With r2SCAN, we obtain for monoclinic strontium dialuminate (SrAl4O7) in No. 15 (calculated at 600 K) an ω at 50% κph accumulation of 74 1/cm and an ω at 90% κph accumulation of 387 1/cm.